compound & symmetry & system & functional & result \\
\hline
In$_6$Te$_2$Se$_3$S & Cm, #8 & ε$_{biax}$ = -4.5% in the (010) plane & PBE+D3(BJ) & atomic volume 29 Å3/atom \\
ZrSn$_3$O$_8$ & P2, #3 & - & LDA+U & calculated energy band gap 1.8 eV \\